Simulation summary

[r2SCAN] amorphous 2:1:3 indium-gallium-zinc oxide, Zn atom (bonded to 4 O at 1.87 to 2.04 Å) (the lower in coupling of 2 such), non-defective cell, melt-quench realization 7 (remark: such values missed their lab check; a learned potential made the glass): ⁶⁷Zn C_Q = -26.9 MHz, EFG asymmetry parameter η = 0.67
[r2SCAN] amorphous Ga-Zn oxide (Ga:Zn = 1:2), Zn atom (bonded to 4 O at 1.95 to 2.04 Å), defect-free, quenched sample 7 (remark: such values missed their lab check; a learned potential made the glass): ⁶⁷Zn C_Q = 20.1 MHz, EFG asymmetry parameter η = 0.42
[HSE06 on r2SCAN geometries] In-Zn-O in the amorphous phase (In:Zn at. ratio 1:5), Zn atom (bonded to 4 O; 3.68 Å from the defect) at interstitial H (charge -1; as H on metal; nearest metals In at 1.8 Å, Zn at 2.7 Å, In at 2.8 Å, Zn at 2.9 Å and Zn at 2.9 Å) (remark: such values missed their lab check; a learned potential made the glass; usually not the lowest form at this charge; includes a lasting rearrangement of the glass; the sign means little, as η is near 1): ⁶⁷Zn C_Q = 7.1 MHz
[HSE06 on r2SCAN geometries] amorphous In-Zn oxide (In:Zn = 1:2), Zn atom (bonded to 5 O at 1.93 to 2.24 Å), defect-free, quenched sample 7 (remark: such values missed their lab check; a learned potential made the glass): ⁶⁷Zn C_Q = -29.6 MHz
[LAK on r2SCAN geometries] Ga-Zn-O in the amorphous phase (Ga:Zn at. ratio 2:1), Zn atom (bonded to 4 O; 3.15 Å from the defect) at an O vacancy (charge +2; the missing O was bonded to 2 Ga and 1 Zn; nearest metals Zn at 1.7 Å, Ga at 2.2 Å, Ga at 2.6 Å, Ga at 3.1 Å and Zn at 3.1 Å) (remark: such values missed their lab check; a learned potential made the glass; includes a lasting rearrangement of the glass): ⁶⁷Zn C_Q = -23.0 MHz
[r2SCAN] amorphous In-Zn oxide (In:Zn = 1:1), Zn atom (bonded to 4 O; 2.72 Å from the defect) at an O vacancy with one H 3.6 Å away (charge -1; as H on metal; the missing O was bonded to 1 In and 3 Zn; the metals nearest to the vacant site are In at 2.0 Å, Zn at 2.1 Å, In at 2.4 Å, In at 2.6 Å and Zn at 3.1 Å) (remark: such values missed their lab check; a learned potential made the glass; it may ionize in a larger cell; metals trap two of the electrons, and in HSE06 such forms are almost never as stable as charge +1): ⁶⁷Zn C_Q = 18.6 MHz, EFG asymmetry parameter η = 0.55
[HSE06 on r2SCAN geometries] amorphous In-Ga-Zn oxide (In:Ga:Zn = 1:3:6), Zn atom (bonded to 4 O at 1.94 to 2.03 Å), defect-free, quenched sample 5 (remark: such values missed their lab check; a learned potential made the glass): ⁶⁷Zn C_Q = -22.1 MHz
[HSE06 on r2SCAN geometries] In-Zn-O in the amorphous phase (In:Zn at. ratio 2:1), Zn atom (bonded to 5 O; 2.36 Å from the defect) at interstitial H (charge -1; as a hydroxyl; nearest metals Zn at 2.1 Å, Zn at 2.4 Å, In at 2.7 Å, In at 2.8 Å and In at 2.9 Å) (remark: such values missed their lab check; a learned potential made the glass; it may ionize in a larger cell; metals trap two of the electrons, and in HSE06 such forms are almost never as stable as charge +1): ⁶⁷Zn C_Q = 19.7 MHz
[r2SCAN] Ga-Zn-O in the amorphous phase (Ga:Zn at. ratio 1:5), Zn atom (bonded to 4 O at 1.94 to 2.03 Å), non-defective cell, melt-quench realization 4 (remark: such values missed their lab check; a learned potential made the glass): ⁶⁷Zn C_Q = 18.3 MHz, EFG asymmetry parameter η = 0.28
[r2SCAN] amorphous 5:1:6 indium-gallium-zinc oxide, Zn atom (bonded to 4 O at 1.88 to 2.06 Å), non-defective cell, melt-quench realization 5 (remark: such values missed their lab check; a learned potential made the glass): ⁶⁷Zn C_Q = -25.6 MHz, EFG asymmetry parameter η = 0.33
[r2SCAN] low-density a-InGaZnO4 (ρ = 4.75 g/cm³), Zn atom (bonded to 4 O; 3.68 Å from the defect) at an O vacancy (charge +2; the missing O was bonded to 2 Ga and 2 Zn; nearest metals Ga at 1.7 Å, Zn at 2.1 Å, Ga at 2.5 Å, Zn at 2.7 Å and Ga at 3.1 Å) (remark: such values missed their lab check; a learned potential made the glass; includes a lasting rearrangement of the glass; the sign means little, as η is near 1): ⁶⁷Zn C_Q = 15.6 MHz, EFG asymmetry parameter η = 0.92
[HSE06 on r2SCAN geometries] amorphous 2:3:1 indium-gallium-zinc oxide, Zn atom (bonded to 4 O; 3.23 Å from the defect) at an O vacancy with one H 2.6 Å away (charge -1; as H on metal; the missing O was bonded to 3 In; the metals nearest to the vacant site are In at 1.5 Å, In at 2.0 Å, In at 2.3 Å, Ga at 3.1 Å and Zn at 3.2 Å) (remark: such values missed their lab check; a learned potential made the glass; metals trap two of the electrons, and in HSE06 such forms are almost never as stable as charge +1): ⁶⁷Zn C_Q = 27.0 MHz